{"compound": "Fe8Co7Ni", "space_group": "Fmmm", "method": "GGA-PBEsol", "N(E) within ~0.4 eV of EF [states/eV per atom]": 0.932, "spin polarization near the Fermi level [%]": -66.00, "largest local spin magnetic moment μ_spin [Bohr magnetons]": 2.732}
{"compound": "Ti3Cr2Si3", "space_group": "P63/mcm", "system": "neutral H at an interstitial site (H_i), 32-atom cell, from the pure elements", "method": "r2SCAN+rVV10", "formation energy E_f [eV]": -0.58}
{"compound": "Mo2P3", "space_group": "C2/m", "method": "r2SCAN meta-GGA", "average distance d_avg from P to the 4 nearest atoms [Å]": 2.434}
{"compound": "Pb6S4SeTe", "space_group": "Cm", "system": "neutral Pb vacancy (V_Pb) (next to 3 S and 2 Te), 36-atom cell", "method": "r2SCAN+rVV10", "avg. 1NN radial relaxation around the defect (+ outward, − inward) [Å]": -0.216, "largest atomic shift in the host crystal [Å]": 0.783}
{"compound": "Ca2CoWO6", "space_group": "Fm-3m", "method": "WC", "magnetization M [μB/atom]": 0.29}
{"compound": "Sc3SiTe2(010) surface", "space_group": "C2/m", "system": "18.0 Å film", "method": "r2SCAN+SOC", "remark": "doubtful: it includes the strain energy of another functional's geometry", "surface energy [J m⁻²]": 1.41}
{"compound": "RhPt2Bi4", "space_group": "C2/m", "method": "r2SCAN+D3(BJ)-ATM", "N(E) within ~0.2 eV of EF [states/eV per atom]": 0.469}
{"compound": "Mn2Cu2N", "space_group": "P4/mmm", "method": "GGA-PBEsol", "mean atomic volume [Å3/atom]": 11.1}
{"compound": "In3Au6Bi2Sb", "space_group": "Cm", "method": "GGA-PBEsol", "mean atomic volume [Å3/atom]": 23.4}
{"compound": "Hf2WPt", "space_group": "Cmmm", "method": "PET-OMat-S (machine-learned potential)", "mean atomic volume [Å3/atom]": 18.3}
{"compound": "Y2LuScO6(010) surface", "space_group": "P21/c", "system": "10.9 Å film", "method": "HSE06 hybrid DFT", "electron affinity [eV]": 1.71}
{"compound": "Mg2SiO4", "space_group": "P-3m1", "method": "rSCAN", "calculated max. energy gap near EF [eV]": 5.579, "calculated E_LUMO − E_HOMO [eV]": 5.579, "measured": "Mg2SiO4 (forsterite, olivine, Pnma): band gap 8.8 eV (approximate)"}
{"compound": "ZrSnSe4", "space_group": "C2/m", "system": "nanosheet, 1 layer", "method": "r2SCAN+D3(BJ)", "N(E) within ~0.2 eV of EF [states/eV per atom]": 0.141}
{"compound": "ZrW4Mo5(110) surface", "space_group": "P4/mmm", "system": "8.9 Å film", "method": "r2SCAN meta-GGA", "N(E) within ~0.2 eV of EF [states/eV per atom]": 0.747}
{"compound": "Cu2FeSnS4", "space_group": "I-42m", "method": "DFT-LDA", "remark": "not the ground state", "calculated band-gap energy [eV]": 0.00, "measured": "optical gap 1.33 eV (powder, solvothermal spheres 0.4-0.6 um, approximate value)"}
{"compound": "MgPbBr4", "space_group": "P2/m", "system": "nanosheet, 2 layers", "method": "HSE06+D3", "calculated Eg^dir [eV]": 4.551, "directional harmonic mean hole mass ⟨1/mh*⟩⁻¹ [m0]": 0.758}
{"compound": "CuInAl4O8", "space_group": "F-43m", "system": "neutral F interstitial, 28-atom cell", "method": "DFT-LDA", "remark": "doubtful: the run may have ended in a false, metastable or unconverged electronic or spin state", "cell spin magnetic moment [Bohr magnetons]": 0.000, "largest local spin magnetic moment μ_spin [Bohr magnetons]": 0.000}
{"compound": "Hf2Nb2CN2", "space_group": "Imm2", "system": "(100) surface, 11.0 Å film", "method": "r2SCAN meta-GGA", "nearest-neighbor distance averaged over all atoms [Å]": 2.153, "extent of the slab's atomic coordinates along the surface normal [Å]": 9.240, "minimum interatomic distance [Å]": 2.067}
{"compound": "Ti2BN(100) surface", "space_group": "Cmcm", "system": "4.7 Å film", "method": "HSE12s", "remark": "doubtful: it includes the strain energy of another functional's geometry", "surface energy [J m⁻²]": 3.26}
{"compound": "V3Mo2Rh(110) surface", "space_group": "P4/mmm", "system": "4.3 Å film", "method": "DFT-LDA", "N(E) within ~0.2 eV of EF [states/eV per atom]": 1.377}
{"compound": "In5As2Sb3", "space_group": "Imm2", "method": "GGA-PBEsol", "remark": "without LO-TO splitting", "highest-frequency Γ mode without LO–TO splitting [cm-1]": 210}
{"compound": "Ga7AlP7As", "space_group": "Cm", "system": "Sb dopant on a P site (Sb_P) (site 1 of 7), 1 in 14", "method": "DFT-LDA", "remark": "doubtful: it includes the strain energy of another functional's geometry", "substitution energy E_sub [eV]": 0.99}
{"compound": "SrCaTe4", "space_group": "P4/nbm", "system": "(100) surface, 13.7 Å film", "method": "HSE06 hybrid DFT", "ionization potential (IP) [eV]": 5.03}
{"compound": "Hf8C3N2", "space_group": "C2/m", "method": "r2SCAN meta-GGA", "N(E) within ~0.4 eV of EF [states/eV per atom]": 0.375}